DFT results

1. AgFe3(SO4)2(OH)6 [R-3m]: r2SCAN+U and HSE06 low-frequency dielectric constant 10.5
2. Ag2F4Zn [#55]: r²SCAN highest longitudinal-optic (LO) polar mode frequency 426 cm-1
3. CuS4ScZr [#74], electrons as charge carriers: r2SCAN+SOC (remark: The undoped crystal's own electrons and holes change the coefficient by 10 μV/K or more up to 10¹⁸ per cm³ at 300 K, up to 10¹⁹ at 600 K and up to 10²⁰ at 900 K, and the second set's often at heavier doping and lower temperature too. Those values hang on the gap, and on giving electrons and holes the same relaxation time. r2SCAN usually makes a gap too narrow. HSE06 gives these bands a gap of 0.74 eV) peak τ-scaled power factor σS²/τ at 300 K under the constraint abs(S) ≥ 100 μV K⁻¹ 1.5 ×10¹⁰ W/(m K² s), peak τ-scaled power factor σS²/τ at 600 K under the constraint abs(S) ≥ 100 μV K⁻¹ 4.7 ×10¹⁰ W/(m K² s)
4. CaMoO6Sr2 [#14]: r²SCAN electronic contribution to the dielectric constant 4.29, ionic dielectric constant ε_ion 18.4, index of refraction 2.07, birefringence δ 0.022, reflectivity below the band gap 0.122, high-frequency polarizability α_∞ 17.2 Å³ per formula unit
5. rock salt cadmium sulfide [#225]: r²SCAN one-dimensional r.m.s. amplitude of vibration of cadmium atoms at 0 K 0.043 Å, one-dimensional r.m.s. amplitude of vibration of sulfur atoms at 0 K 0.057 Å
6. BaSe4SnSr [#40]: r²SCAN refractive index for light polarized along the a axis 2.326, refractive index n_b (E ∥ b) 2.292, n (E ∥ c) 2.371
7. AsCdPSi [#9], holes in the valence band: HSE06+SOC S at carrier concentration 1e+18 cm⁻³ and T = 300 K 373 uV/K, S at carrier concentration 1e+19 cm⁻³ and T = 300 K 198 uV/K, S at carrier concentration 1e+20 cm⁻³ and T = 300 K 101 uV/K, S at carrier concentration 1e+21 cm⁻³ and T = 300 K 73 uV/K
8. Ag2Ga2STe3 [#5]: r2SCAN+SOC (remark: The undoped crystal's own electrons and holes change the coefficient by 10 μV/K or more up to 10¹⁸ per cm³ at 900 K, and the second set's often at heavier doping and lower temperature too. Those values hang on the gap, and on giving electrons and holes the same relaxation time. r2SCAN usually makes a gap too narrow. HSE06 gives these bands a gap of 1.32 eV) intrinsic Seebeck coefficient along the direction of highest electrical conductivity at 600 K -524 uV/K, intrinsic Seebeck coefficient along the direction of highest electrical conductivity at 900 K -382 uV/K, thermopower S at 600 K (undoped, direction of second-highest electrical conductivity) -418 uV/K, thermopower S at 900 K (undoped, direction of second-highest electrical conductivity) -294 uV/K, intrinsic S at T = 600 K along the principal axis with the smallest σ -509 uV/K, intrinsic S at T = 900 K along the principal axis with the smallest σ -352 uV/K
9. BiLuO3 [#161], electrons as charge carriers: r2SCAN+SOC maximum PF/τ at 300 K 9.8 ×10¹⁰ W/(m K² s), maximum PF/τ at 600 K 24 ×10¹⁰ W/(m K² s), maximum PF/τ at 900 K 32 ×10¹⁰ W/(m K² s)
10. titanium pyroarsenate [#15], electrons as charge carriers: r2SCAN+SOC S at carrier concentration 1e+18 cm⁻³ and T = 900 K -791 uV/K, S at carrier concentration 1e+19 cm⁻³ and T = 900 K -593 uV/K, S at carrier concentration 1e+20 cm⁻³ and T = 900 K -395 uV/K, S at carrier concentration 1e+21 cm⁻³ and T = 900 K -203 uV/K
11. F2MgMnO8P2V [#2], absolute temperature 600 K: r2SCAN+U force from third-order IFCs as % of that from second-order IFCs at classical thermal displacements 20, % of heat-carrying phonon scattering from 4ph processes 22, percentage contribution of tunneling to thermal conductivity 26
12. CdCsHoTe3 [#63]: r2SCAN and r2SCAN+rVV10 highest longitudinal-optic (LO) polar mode frequency 175 cm-1